First-principles data

With r²SCAN+U, we obtain for Li3MoO4 (space group Pmmn) a mean Bader basin volume (Li) of 2.9 Å³, a mean Bader basin volume (Mo) of 10.8 Å³ and a mean Bader basin volume (O) of 15.6 Å³.
With r2SCAN, we obtain for rocksalt silver fluoride (space group Fm-3m) a mean Bader basin volume (Ag) of 18.0 Å³ and a mean Bader basin volume (F) of 11.8 Å³.